First-principles data

* monoclinic HfO2 in P21/c, Ba on Hf's site next to Si on Hf's site, in its lowest form at each charge: HSE06 (remark: not checked against measurements) lowest principal value of the elastic dipole (positive if it expands the crystal) (charge -2, Fermi level at the valence band top) 0.3 eV, middle principal value of the elastic dipole (positive if it expands the crystal) (charge -2, Fermi level at the valence band top) 10.3 eV, highest principal value of the elastic dipole (positive if it expands the crystal) (charge -2, Fermi level at the valence band top) 31.4 eV
* the aqueous conversion of [Hf(C6H10NO4)(OH)(H2O)2] (distorted capped trigonal prismatic, singlet, ligand bound by 2 alcohol O, 1 amine N and 1 carboxyl O) to [Hf(C6H10NO4)(OH)(H2O)] (octahedral, singlet, ligand bound by 2 alcohol O, 1 amine N and 1 carboxyl O), balanced by liquid water; ligand, in any protonation state: bicinate: PBE0-D3(BJ)/SMD//B3LYP-D4 with no outer waters (remark: not checked against measurements) standard Gibbs energy change at 25 °C -9.0 kJ/mol
* bare Mo(110), C atom (bonded to 2 H, C and P) of intact adsorbed BuPO3H2, coverage 0.65 per nm²: PBEsol ΔSCF on r2SCAN+rVV10 geometries (remark: not checked against measurements; a charge-transfer final state, so the main line may lie higher) core-level C 1s binding-energy shift (relative to C bonded to 2 H, C and P in gaseous BuPO3H2, after adding the adsorbate-free surface's work function) -0.12 eV
* bulk crystalline ZnCl₂ in Pna21, etch reaction ZnCl2(s) + H2O(g) → ZnCl(OH)(g) + HCl(g): r2SCAN+rVV10 overall reaction energy per atom removed 2.58 eV